Computed values

r2SCAN run on Ag1 Cs1 F6 In1 (space group #74) finished: principal EFG component Vzz at the In site = 7.06 ×10²¹ V/m², EFG asymmetry (In) = 0.14, In quadrupolar coupling constant CQ (absolute value) = 132 MHz, highest In NQR frequency = 21.9 MHz